Formula	Symmetry	System	Functional	Result
In$_{2}$PSb	R3m, #160	at 6 GPa	optB88-vdW	computed band gap 0.00 eV
NiCu2	Fm-3m	-	EAM (force field)	volume 14.1 Å³/atom